Calculated properties

[r2SCAN+rVV10] near-interface V_W in a-HfO2/1L WS2, 3.1 Å into the monolayer WS2 from interface 2, at a site bonded to 6 S (remark: one site in one model; the carrier is trapped on other atoms nearby; the same calculation in HSE06 missed its lab check): trap level Et(-1/-2) measured from EV of the WS2 monolayer = 1.06 eV, trap level Et(-2/-3) measured from EV of the WS2 monolayer = 1.57 eV